Crystal	Space group	Case	Method	Remark	Result
TaLaCa2O6(010) surface	C2/m	film thickness 11.7 Å	DFT-HSE06	-	calculated smallest direct gap 4.153 eV
AlIn3N3As	Pm	C at the As position (CAs), sublattice concentration 1/4	DFT-PBEsol	doubtful: the cells may differ in a second way, such as a distortion that only some of them made, so their differences needn't come from the stated change	density of states within about 0.4 eV of the Fermi level 0.077 states/eV per atom
In2IrBa(001) surface	Cmcm	film thickness 8.1 Å	BEEF-vdW	doubtful: it includes the strain energy of another functional's geometry	surface energy 0.71 J/m2
Y2Pt3PdGa4	C222	Al substituting for Ga (site 2 of 3), 1 in 12	DFT-r2SCAN	-	substitution energy -0.42 eV
Al4RhGe	I4_1/amd	-	MACE-MPA-0 (machine-learned potential)	-	lowest optical phonon at the zone centre (negative if imaginary) 106.1 cm⁻¹
AlIn2N2P	Pm	As at the P position (AsP) (next to 4 In), sublattice concentration 1/4	DFT-PBEsol	-	density of states within about 0.4 eV of the Fermi level 0.080 states/eV per atom
GeSi3C3Sn	C2	P at the C position (PC) (site 4 of 4), sublattice concentration 1/12	DFT (LDA)	doubtful: it includes the strain energy of another functional's geometry	substitution energy -0.81 eV
Y4PdGa12	Im-3m	neutral Y vacancy, 34-atom cell	DFT-HSE06	-	density of states within about 0.4 eV of the Fermi level 0.280 states/eV per atom
ordered Mg0.5Cd0.5Se	P-4m2	-	PET-MAD-S 1.6 (machine-learned potential)	-	volume 27.5 Å³/atom
ScLaB2O6	R-3	Y at the La position (YLa), sublattice concentration 1/4	r2SCAN+D3(BJ)-ATM	-	substitution energy 0.00 eV
PtZr2HfTe8	P3m1	-	rVV10	-	density of states within about 0.4 eV of the Fermi level 0.302 states/eV per atom
ZnNi3La2Si4	C222	Mn at the Ni position (MnNi) (5-fold site), sublattice concentration 1/9	DFT-r2SCAN	-	lattice constant a 5.836 Å; lattice constant b 5.859 Å; lattice constant c 9.819 Å; mean distance from the doped site to its 5 nearest neighbours 2.511 Å; change in volume per atom 1.508 %